Formula; Symmetry; Theory; Result; experiment
Cs2Co2O5; Cmcm; r2SCAN+U; "largest atomic moment 2.80 μB; magnetisation 0.00 T; lead of parallel spins over the best other order -455.4 meV per magnetic atom"; -
YMnPO; P4/nmm; r²SCAN; "largest atomic moment 3.57 μB; magnetisation 0.00 T; lead of parallel spins over the best other order -472 meV per magnetic atom"; -
LiSrNiF6; Pmmm; r2SCAN+U; "largest atomic moment 0.91 μB; magnetisation 0.00 T; lead of parallel spins over the best other order -74 meV per magnetic atom"; -
manganese chromate; Cmcm; r2SCAN+rVV10; "largest atomic moment 3.68 μB; magnetisation 0.82 T; size of the spin polarisation at Fermi level 100 %; lead of parallel spins over the best other order 1 meV per magnetic atom"; Mn0.5Cr0.5O2 (alloy, orthorhombically distorted rutile, CaCl2 type, Pnnm): saturation moment per atom 0.107 μB
GdPtAu; Imm2; r²SCAN; "largest atomic moment 7.06 μB; magnetisation 1.31 T; size of the spin polarisation at Fermi level 17 %; lead of parallel spins over the best other order 7.7 meV per magnetic atom"; -
EuWO2N; P4/mmm; r²SCAN; "largest atomic moment 6.73 μB; magnetisation 1.28 T; size of the spin polarisation at Fermi level 37 %; lead of parallel spins over the best other order 4 meV per magnetic atom"; -
cesium chromium trichloride; C2/c; r2SCAN+U; "largest atomic moment 3.43 μB; magnetisation 0.00 T; lead of parallel spins over the best other order -36 meV per magnetic atom"; CsCrCl3 (phase not stated): ordered moment 3.2 μB (for Cr, neutron diffraction)
Cu2IO6; P4_2/mnm; r2SCAN+rVV10; "largest atomic moment 0.85 μB; magnetisation 0.00 T; size of the spin polarisation at Fermi level 0.0 %; lead of parallel spins over the best other order -13 meV per magnetic atom"; -